DFT results

| Formula | Case | Method | Remark | Minimum log10 ratio of the uptake rate on Cu(111) to that on SiO2 at 150 °C | Upper end of the range of log10(rate on Cu(111) / rate on SiO2) for uptake at 150 °C |
|---|---|---|---|---|---|
| bare Cu(111) surface relative to amorphous SiO2 with 4.1 OH nm⁻² | initial uptake of HfCl4 after the inhibitor 1-hexyne (100 Pa; a layer with a one-molecule gap in each cell wherever it stays), precursor pressure of 10 Pa | transition-state theory on optB88-vdW//r2SCAN+rVV10 (no better than guessing on published processes) | r2SCAN+rVV10 missed its lab check on sticking probabilities; first steps on ideal surfaces, not a film's selectivity; one patch of a glass that a learned potential made; the limits are for a further step that takes 1 s or no time; the slab has a lower form; this approach missed its lab check on selectivity; uptake on Cu(111) may be too low | -8.1 | 0.0 |